Relaxed structures from a DFT study of interstitial H at the threading screw (c-type) dislocation in ZnO (P63mc)

They can include metastable forms and reference structures, such as a clean host or a free molecule. Learned potentials proposed many of the starting structures, and made any amorphous part.

The defect in the perfect supercell (HO336Zn336, charge -1), relaxed in r2SCAN:
673
Lattice="17.7938 -19.6126 0 21.0291 19.6126 0 0 0 10.4225" pbc="T T T"
Zn 22.713 -14.94 0
Zn 17.795 -12.119 0.023
Zn 3.279 1.851 0.009
Zn 35.546 1.851 0.009
Zn 33.906 4.673 -0.001
Zn 17.795 -17.935 0.068
Zn 15.955 -14.905 0.125
Zn 19.636 -14.905 0.126
O 17.795 -17.719 1.978
O 16.158 -14.946 2.042
O 19.432 -14.946 2.043
O 22.659 -14.944 1.976
O 11.321 -12.142 1.97
O 14.56 -12.145 1.973
O 17.795 -12.145 1.993
O 21.03 -12.145 1.974
O 24.269 -12.142 1.971
O 9.704 -9.34 1.964
O 12.941 -9.342 1.969
O 16.177 -9.343 1.975
O 19.413 -9.343 1.976
O 22.649 -9.341 1.969
O 25.885 -9.34 1.965
O 8.089 -6.539 1.962
O 11.325 -6.54 1.964
O 14.56 -6.54 1.966
O 17.795 -6.54 1.968
O 21.03 -6.54 1.966
O 24.266 -6.539 1.964
O 27.501 -6.539 1.962
O 30.736 -6.539 1.961
O 6.473 -3.738 1.962
O 9.709 -3.738 1.962
O 12.944 -3.738 1.963
O 16.179 -3.738 1.964
O 19.413 -3.737 1.964
O 22.647 -3.737 1.963
O 25.881 -3.737 1.962
O 29.116 -3.737 1.962
O 32.352 -3.738 1.962
O 1.617 -0.918 1.965
O 4.857 -0.936 1.968
O 8.094 -0.936 1.964
O 11.329 -0.935 1.963
O 14.563 -0.935 1.962
O 17.796 -0.935 1.962
O 21.029 -0.934 1.962
O 24.263 -0.934 1.962
O 27.496 -0.935 1.962
O 30.731 -0.936 1.964
O 33.968 -0.936 1.968
O 37.207 -0.918 1.965
O 3.244 1.869 1.981
O 6.479 1.867 1.97
O 9.714 1.867 1.964
O 12.947 1.868 1.962
O 16.18 1.868 1.962
O 19.413 1.869 1.961
O 22.645 1.868 1.961
O 25.878 1.868 1.962
O 29.111 1.868 1.964
O 32.346 1.868 1.97
O 35.581 1.869 1.981
O 8.1 4.671 1.968
O 11.333 4.671 1.964
O 14.565 4.671 1.962
O 17.797 4.671 1.961
O 21.028 4.672 1.961
O 24.26 4.671 1.961
O 27.492 4.671 1.963
O 30.725 4.671 1.968
O 33.96 4.669 1.976
O 9.712 7.472 1.964
O 12.946 7.473 1.962
O 16.18 7.474 1.961
O 19.413 7.474 1.96
O 22.645 7.474 1.96
O 25.878 7.474 1.961
O 29.113 7.473 1.964
O 11.327 10.273 1.962
O 14.562 10.274 1.961
O 17.796 10.276 1.96
O 21.029 10.277 1.96
O 24.263 10.276 1.96
O 27.497 10.274 1.962
O 16.178 13.077 1.961
O 19.413 13.08 1.96
O 22.646 13.08 1.96
O 25.881 13.077 1.961
O 17.796 15.882 1.963
O 21.03 15.887 1.963
O 24.264 15.882 1.963
Zn 14.514 -15.892 2.646
Zn 17.795 -15.86 2.641
Zn 21.076 -15.892 2.646
Zn 12.933 -13.071 2.603
Zn 22.657 -13.071 2.603
Zn 16.171 -13.048 2.638
Zn 19.419 -13.048 2.638
Zn 11.319 -10.271 2.595
Zn 14.555 -10.269 2.602
Zn 17.795 -10.263 2.613
Zn 21.035 -10.269 2.602
Zn 24.27 -10.271 2.596
Zn 27.505 -10.272 2.592
Zn 9.706 -7.472 2.591
Zn 12.941 -7.47 2.593
Zn 16.177 -7.469 2.597
Zn 19.414 -7.469 2.598
Zn 22.649 -7.47 2.594
Zn 25.884 -7.471 2.591
Zn 29.118 -7.472 2.59
Zn 4.854 -4.67 2.589
Zn 8.092 -4.672 2.59
Zn 11.327 -4.671 2.59
Zn 14.561 -4.67 2.592
Zn 17.796 -4.669 2.593
Zn 21.03 -4.67 2.592
Zn 24.264 -4.67 2.591
Zn 27.498 -4.671 2.59
Zn 30.732 -4.672 2.589
Zn 3.239 -1.868 2.594
Zn 6.48 -1.874 2.593
Zn 9.714 -1.871 2.59
Zn 12.947 -1.87 2.59
Zn 16.18 -1.869 2.59
Zn 19.413 -1.868 2.59
Zn 22.646 -1.869 2.59
Zn 25.879 -1.869 2.59
Zn 29.111 -1.871 2.59
Zn 32.345 -1.873 2.592
Zn 35.586 -1.868 2.594
Zn 1.638 0.934 2.619
Zn 4.873 0.925 2.602
Zn 8.102 0.93 2.593
Zn 11.333 0.932 2.59
Zn 14.565 0.933 2.59
Zn 17.797 0.933 2.589
Zn 21.029 0.933 2.589
Zn 24.261 0.933 2.589
Zn 27.492 0.932 2.59
Zn 30.723 0.93 2.593
Zn 33.952 0.925 2.602
Zn 37.187 0.934 2.619
Zn 6.493 3.733 2.602
Zn 9.72 3.734 2.593
Zn 12.95 3.735 2.59
Zn 16.181 3.736 2.589
Zn 19.413 3.736 2.589
Zn 22.644 3.736 2.589
Zn 25.875 3.736 2.59
Zn 29.105 3.735 2.593
Zn 32.332 3.734 2.601
Zn 8.098 6.539 2.595
Zn 11.331 6.538 2.591
Zn 14.564 6.539 2.589
Zn 17.796 6.539 2.588
Zn 21.029 6.539 2.588
Zn 24.261 6.539 2.588
Zn 27.494 6.539 2.59
Zn 30.727 6.54 2.595
Zn 12.945 9.34 2.589
Zn 16.179 9.341 2.588
Zn 19.413 9.341 2.588
Zn 22.646 9.341 2.588
Zn 25.879 9.341 2.588
Zn 29.113 9.341 2.591
Zn 14.56 12.141 2.588
Zn 17.796 12.143 2.588
Zn 21.03 12.143 2.588
Zn 24.263 12.143 2.588
Zn 27.499 12.142 2.589
Zn 16.176 14.943 2.589
Zn 19.413 14.944 2.59
Zn 22.646 14.944 2.59
Zn 21.03 17.748 2.595
O 14.542 -15.882 4.61
O 17.795 -15.88 4.619
O 21.048 -15.882 4.61
O 12.938 -13.075 4.581
O 16.175 -13.067 4.607
O 19.415 -13.067 4.607
O 22.652 -13.075 4.581
O 11.323 -10.273 4.573
O 14.558 -10.273 4.579
O 17.795 -10.275 4.589
O 21.032 -10.273 4.58
O 24.267 -10.273 4.574
O 27.502 -10.274 4.569
O 9.707 -7.472 4.569
O 12.943 -7.472 4.571
O 16.178 -7.473 4.575
O 19.413 -7.473 4.575
O 22.648 -7.471 4.572
O 25.882 -7.472 4.569
O 29.117 -7.472 4.567
O 4.856 -4.67 4.567
O 8.093 -4.672 4.568
O 11.328 -4.671 4.568
O 14.562 -4.671 4.57
O 17.796 -4.671 4.57
O 21.03 -4.671 4.57
O 24.264 -4.67 4.569
O 27.497 -4.671 4.567
O 30.732 -4.671 4.567
O 3.239 -1.867 4.572
O 6.478 -1.871 4.57
O 9.713 -1.87 4.568
O 12.947 -1.87 4.568
O 16.18 -1.869 4.568
O 19.413 -1.869 4.568
O 22.645 -1.869 4.568
O 25.878 -1.869 4.567
O 29.112 -1.87 4.568
O 32.347 -1.871 4.57
O 35.585 -1.867 4.572
O 1.626 0.933 4.588
O 4.863 0.93 4.579
O 8.098 0.931 4.571
O 11.332 0.932 4.568
O 14.564 0.933 4.567
O 17.797 0.933 4.567
O 21.029 0.933 4.567
O 24.261 0.933 4.567
O 27.493 0.932 4.568
O 30.727 0.931 4.57
O 33.962 0.931 4.578
O 37.199 0.933 4.588
O 6.483 3.734 4.578
O 9.716 3.734 4.571
O 12.949 3.735 4.568
O 16.181 3.736 4.567
O 19.413 3.736 4.566
O 22.644 3.736 4.566
O 25.876 3.735 4.567
O 29.109 3.734 4.57
O 32.342 3.734 4.578
O 8.094 6.537 4.573
O 11.329 6.538 4.569
O 14.563 6.538 4.567
O 17.796 6.539 4.566
O 21.029 6.539 4.566
O 24.262 6.539 4.566
O 27.496 6.538 4.568
O 30.731 6.538 4.572
O 12.944 9.34 4.567
O 16.178 9.341 4.566
O 19.412 9.341 4.566
O 22.646 9.341 4.566
O 25.88 9.341 4.566
O 29.116 9.34 4.569
O 14.559 12.141 4.566
O 17.795 12.143 4.566
O 21.029 12.144 4.566
O 24.264 12.143 4.566
O 27.5 12.141 4.567
O 16.175 14.943 4.567
O 19.412 14.946 4.568
O 22.647 14.946 4.568
O 21.03 17.749 4.573
Zn 17.795 -17.769 5.198
Zn 16.155 -14.935 5.204
Zn 19.435 -14.935 5.204
Zn 22.674 -14.937 5.218
Zn 11.314 -12.138 5.202
Zn 14.544 -12.132 5.217
Zn 17.795 -12.132 5.233
Zn 21.046 -12.132 5.218
Zn 24.276 -12.138 5.203
Zn 9.702 -9.338 5.197
Zn 12.936 -9.335 5.201
Zn 16.174 -9.335 5.207
Zn 19.416 -9.335 5.208
Zn 22.654 -9.335 5.202
Zn 25.887 -9.338 5.198
Zn 8.089 -6.539 5.195
Zn 11.324 -6.537 5.197
Zn 14.559 -6.536 5.199
Zn 17.795 -6.536 5.201
Zn 21.032 -6.536 5.2
Zn 24.267 -6.536 5.197
Zn 27.501 -6.538 5.196
Zn 30.735 -6.54 5.194
Zn 6.476 -3.741 5.195
Zn 9.71 -3.738 5.195
Zn 12.944 -3.737 5.196
Zn 16.179 -3.736 5.197
Zn 19.413 -3.735 5.197
Zn 22.647 -3.735 5.196
Zn 25.881 -3.736 5.195
Zn 29.114 -3.738 5.195
Zn 32.349 -3.741 5.195
Zn 1.624 -0.947 5.206
Zn 4.864 -0.942 5.199
Zn 8.098 -0.938 5.197
Zn 11.331 -0.936 5.196
Zn 14.563 -0.934 5.195
Zn 17.796 -0.934 5.195
Zn 21.029 -0.934 5.195
Zn 24.262 -0.934 5.195
Zn 27.495 -0.935 5.195
Zn 30.727 -0.938 5.196
Zn 33.961 -0.942 5.199
Zn 37.201 -0.947 5.206
Zn 3.255 1.856 5.219
Zn 6.487 1.864 5.202
Zn 9.717 1.866 5.197
Zn 12.949 1.867 5.195
Zn 16.181 1.868 5.195
Zn 19.413 1.869 5.194
Zn 22.645 1.869 5.194
Zn 25.876 1.868 5.195
Zn 29.108 1.867 5.197
Zn 32.339 1.865 5.202
Zn 35.571 1.856 5.219
Zn 8.105 4.671 5.2
Zn 11.334 4.67 5.196
Zn 14.565 4.671 5.195
Zn 17.797 4.671 5.194
Zn 21.028 4.671 5.194
Zn 24.26 4.671 5.194
Zn 27.491 4.671 5.196
Zn 30.72 4.671 5.2
Zn 33.945 4.676 5.218
Zn 9.714 7.473 5.198
Zn 12.947 7.472 5.195
Zn 16.18 7.473 5.194
Zn 19.412 7.474 5.194
Zn 22.645 7.474 5.194
Zn 25.878 7.473 5.194
Zn 29.11 7.473 5.197
Zn 11.327 10.273 5.196
Zn 14.561 10.273 5.194
Zn 17.795 10.275 5.193
Zn 21.029 10.275 5.193
Zn 24.263 10.275 5.194
Zn 27.497 10.274 5.195
Zn 16.176 13.073 5.194
Zn 19.412 13.075 5.194
Zn 22.647 13.075 5.194
Zn 25.883 13.073 5.194
Zn 17.791 15.872 5.195
Zn 21.03 15.874 5.197
Zn 24.268 15.871 5.195
O 17.795 -17.785 7.194
O 16.165 -14.946 7.192
O 19.425 -14.946 7.192
O 22.664 -14.942 7.195
O 17.795 -12.152 7.213
O 11.317 -12.141 7.181
O 14.55 -12.141 7.197
O 21.04 -12.141 7.197
O 24.273 -12.14 7.182
O 9.704 -9.34 7.175
O 12.939 -9.339 7.18
O 16.178 -9.343 7.186
O 19.412 -9.343 7.186
O 22.651 -9.339 7.18
O 25.886 -9.339 7.176
O 8.089 -6.54 7.173
O 11.324 -6.539 7.175
O 14.561 -6.54 7.178
O 17.795 -6.539 7.179
O 21.03 -6.539 7.178
O 24.266 -6.538 7.175
O 27.501 -6.539 7.173
O 30.735 -6.539 7.172
O 6.474 -3.74 7.173
O 9.71 -3.738 7.173
O 12.945 -3.738 7.174
O 16.179 -3.737 7.175
O 19.413 -3.737 7.175
O 22.647 -3.737 7.174
O 25.881 -3.737 7.173
O 29.115 -3.738 7.173
O 32.35 -3.739 7.173
O 1.624 -0.943 7.186
O 4.861 -0.938 7.178
O 8.096 -0.937 7.175
O 11.33 -0.936 7.173
O 14.563 -0.935 7.173
O 17.796 -0.934 7.173
O 21.029 -0.934 7.173
O 24.262 -0.935 7.173
O 27.495 -0.935 7.173
O 30.729 -0.937 7.174
O 33.964 -0.938 7.178
O 37.201 -0.943 7.186
O 3.247 1.863 7.196
O 6.483 1.865 7.18
O 9.716 1.867 7.175
O 12.948 1.868 7.173
O 16.18 1.868 7.173
O 19.413 1.868 7.172
O 22.645 1.868 7.172
O 25.877 1.868 7.173
O 29.109 1.867 7.175
O 32.342 1.865 7.179
O 35.578 1.863 7.196
O 8.102 4.671 7.178
O 11.334 4.671 7.174
O 14.565 4.671 7.173
O 17.797 4.671 7.172
O 21.028 4.671 7.172
O 24.26 4.671 7.172
O 27.491 4.671 7.173
O 30.723 4.671 7.177
O 33.956 4.671 7.194
O 9.713 7.472 7.176
O 12.946 7.472 7.173
O 16.18 7.473 7.172
O 19.412 7.473 7.171
O 22.645 7.473 7.172
O 25.878 7.473 7.173
O 29.112 7.472 7.175
O 11.327 10.273 7.173
O 14.561 10.273 7.172
O 17.795 10.274 7.171
O 21.029 10.275 7.171
O 24.263 10.274 7.172
O 27.498 10.273 7.173
O 16.177 13.073 7.172
O 19.412 13.076 7.172
O 22.647 13.076 7.172
O 25.883 13.073 7.172
O 17.792 15.872 7.173
O 21.03 15.877 7.176
O 24.268 15.872 7.173
Zn 17.795 -15.917 7.638
Zn 14.537 -15.88 7.807
Zn 21.053 -15.88 7.807
Zn 12.925 -13.071 7.817
Zn 16.159 -13.068 7.813
Zn 19.431 -13.068 7.813
Zn 22.665 -13.072 7.818
Zn 11.319 -10.27 7.806
Zn 14.555 -10.263 7.811
Zn 17.795 -10.269 7.817
Zn 21.036 -10.263 7.811
Zn 24.272 -10.27 7.806
Zn 27.505 -10.272 7.803
Zn 9.706 -7.471 7.802
Zn 12.941 -7.469 7.805
Zn 16.178 -7.469 7.807
Zn 19.413 -7.469 7.807
Zn 22.65 -7.468 7.805
Zn 25.884 -7.471 7.803
Zn 29.118 -7.472 7.801
Zn 4.859 -4.675 7.8
Zn 8.094 -4.673 7.801
Zn 11.328 -4.671 7.802
Zn 14.562 -4.67 7.803
Zn 17.796 -4.669 7.803
Zn 21.03 -4.669 7.803
Zn 24.264 -4.669 7.802
Zn 27.498 -4.671 7.801
Zn 30.731 -4.673 7.8
Zn 3.25 -1.879 7.801
Zn 6.483 -1.875 7.802
Zn 9.715 -1.871 7.801
Zn 12.947 -1.87 7.801
Zn 16.18 -1.869 7.801
Zn 19.413 -1.868 7.801
Zn 22.645 -1.869 7.801
Zn 25.878 -1.869 7.801
Zn 29.11 -1.871 7.801
Zn 32.342 -1.874 7.802
Zn 35.575 -1.879 7.801
Zn 1.643 0.915 7.802
Zn 4.876 0.924 7.809
Zn 8.104 0.929 7.804
Zn 11.334 0.931 7.802
Zn 14.565 0.933 7.801
Zn 17.797 0.933 7.801
Zn 21.029 0.933 7.8
Zn 24.26 0.933 7.8
Zn 27.491 0.932 7.801
Zn 30.721 0.929 7.803
Zn 33.949 0.924 7.809
Zn 37.182 0.915 7.802
Zn 6.495 3.731 7.807
Zn 9.721 3.734 7.803
Zn 12.951 3.735 7.801
Zn 16.181 3.735 7.8
Zn 19.413 3.736 7.8
Zn 22.644 3.736 7.8
Zn 25.875 3.735 7.8
Zn 29.104 3.734 7.802
Zn 32.33 3.731 7.806
Zn 8.1 6.538 7.806
Zn 11.332 6.538 7.802
Zn 14.564 6.538 7.8
Zn 17.796 6.538 7.8
Zn 21.029 6.538 7.799
Zn 24.261 6.538 7.8
Zn 27.493 6.538 7.801
Zn 30.725 6.539 7.805
Zn 12.945 9.339 7.801
Zn 16.179 9.34 7.799
Zn 19.412 9.34 7.799
Zn 22.646 9.34 7.799
Zn 25.879 9.34 7.8
Zn 29.113 9.34 7.802
Zn 14.559 12.14 7.8
Zn 17.794 12.14 7.799
Zn 21.029 12.141 7.799
Zn 24.265 12.141 7.799
Zn 27.5 12.14 7.8
Zn 16.172 14.938 7.8
Zn 19.411 14.94 7.801
Zn 22.649 14.94 7.801
Zn 21.03 17.736 7.806
H 17.795 -14.614 9.467
O 17.795 -15.56 9.718
O 14.503 -15.897 9.791
O 21.087 -15.897 9.791
O 12.942 -13.077 9.796
O 16.186 -13.099 9.807
O 19.404 -13.099 9.808
O 22.647 -13.077 9.797
O 11.325 -10.274 9.784
O 14.563 -10.272 9.79
O 17.795 -10.276 9.797
O 21.027 -10.272 9.79
O 24.265 -10.274 9.785
O 27.501 -10.274 9.781
O 9.709 -7.473 9.78
O 12.944 -7.473 9.783
O 16.179 -7.472 9.786
O 19.412 -7.471 9.786
O 22.647 -7.472 9.783
O 25.881 -7.473 9.781
O 29.117 -7.473 9.779
O 4.856 -4.669 9.779
O 8.094 -4.673 9.779
O 11.329 -4.672 9.78
O 14.563 -4.671 9.781
O 17.796 -4.67 9.782
O 21.029 -4.67 9.781
O 24.263 -4.671 9.78
O 27.496 -4.672 9.779
O 30.731 -4.673 9.778
O 3.245 -1.865 9.782
O 6.483 -1.874 9.78
O 9.716 -1.873 9.779
O 12.948 -1.87 9.779
O 16.18 -1.869 9.779
O 19.413 -1.869 9.779
O 22.645 -1.869 9.779
O 25.877 -1.87 9.779
O 29.109 -1.872 9.779
O 32.342 -1.874 9.78
O 35.58 -1.865 9.782
O 4.873 0.923 9.788
O 8.104 0.927 9.782
O 11.334 0.931 9.779
O 14.565 0.932 9.779
O 17.797 0.933 9.778
O 21.028 0.933 9.778
O 24.26 0.933 9.778
O 27.491 0.931 9.779
O 30.721 0.928 9.781
O 33.952 0.923 9.787
O 1.628 0.96 9.79
O 37.197 0.96 9.79
O 6.503 3.726 9.785
O 9.723 3.732 9.781
O 12.951 3.735 9.779
O 16.181 3.736 9.778
O 19.413 3.736 9.778
O 22.644 3.736 9.778
O 25.874 3.735 9.778
O 29.102 3.733 9.78
O 32.321 3.726 9.785
O 8.093 6.537 9.785
O 11.329 6.538 9.78
O 14.563 6.539 9.778
O 17.796 6.539 9.777
O 21.029 6.539 9.777
O 24.262 6.539 9.778
O 27.495 6.539 9.78
O 30.732 6.538 9.784
O 12.944 9.34 9.779
O 16.179 9.342 9.777
O 19.413 9.342 9.777
O 22.646 9.342 9.777
O 25.88 9.342 9.778
O 29.116 9.34 9.78
O 14.559 12.141 9.778
O 17.796 12.145 9.777
O 21.029 12.146 9.777
O 24.263 12.145 9.778
O 27.5 12.141 9.778
O 16.174 14.943 9.779
O 19.413 14.952 9.78
O 22.646 14.952 9.78
O 21.03 17.766 9.787
Zn 11.314 -12.137 10.415
Zn 14.551 -12.126 10.418
Zn 21.039 -12.126 10.419
Zn 24.275 -12.136 10.416
Zn 9.703 -9.339 10.409
Zn 12.938 -9.336 10.413
Zn 16.177 -9.331 10.421
Zn 19.414 -9.331 10.421
Zn 22.652 -9.335 10.414
Zn 25.886 -9.338 10.409
Zn 8.09 -6.541 10.407
Zn 11.325 -6.538 10.408
Zn 14.56 -6.536 10.411
Zn 17.796 -6.534 10.413
Zn 21.031 -6.535 10.411
Zn 24.266 -6.537 10.409
Zn 27.5 -6.539 10.407
Zn 30.734 -6.541 10.406
Zn 6.478 -3.743 10.407
Zn 9.712 -3.74 10.407
Zn 12.945 -3.737 10.408
Zn 16.179 -3.735 10.408
Zn 19.413 -3.735 10.408
Zn 22.647 -3.735 10.408
Zn 25.88 -3.737 10.407
Zn 29.113 -3.74 10.406
Zn 32.346 -3.743 10.407
Zn 1.637 -0.951 10.412
Zn 37.187 -0.951 10.412
Zn 4.873 -0.948 10.414
Zn 8.102 -0.941 10.409
Zn 11.332 -0.937 10.407
Zn 14.564 -0.934 10.407
Zn 17.797 -0.933 10.407
Zn 21.029 -0.933 10.407
Zn 24.261 -0.934 10.406
Zn 27.493 -0.936 10.407
Zn 30.723 -0.941 10.409
Zn 33.952 -0.947 10.414
Zn 6.496 1.859 10.415
Zn 9.721 1.865 10.409
Zn 12.95 1.867 10.407
Zn 16.181 1.869 10.406
Zn 19.413 1.869 10.406
Zn 22.644 1.869 10.406
Zn 25.875 1.868 10.406
Zn 29.104 1.866 10.408
Zn 32.329 1.859 10.415
Zn 8.118 4.671 10.414
Zn 11.339 4.671 10.408
Zn 14.567 4.671 10.406
Zn 17.797 4.672 10.406
Zn 21.028 4.672 10.405
Zn 24.258 4.672 10.406
Zn 27.486 4.672 10.408
Zn 30.707 4.672 10.413
Zn 9.714 7.473 10.409
Zn 12.947 7.473 10.407
Zn 16.18 7.474 10.405
Zn 19.413 7.474 10.405
Zn 22.645 7.474 10.405
Zn 25.877 7.474 10.406
Zn 29.11 7.474 10.408
Zn 11.327 10.273 10.407
Zn 14.561 10.273 10.406
Zn 17.796 10.276 10.405
Zn 21.029 10.277 10.404
Zn 24.263 10.276 10.405
Zn 27.497 10.274 10.406
Zn 16.176 13.073 10.406
Zn 19.412 13.079 10.405
Zn 22.647 13.079 10.405
Zn 25.883 13.073 10.406
Zn 17.79 15.872 10.408
Zn 21.03 15.882 10.407
Zn 24.27 15.871 10.408
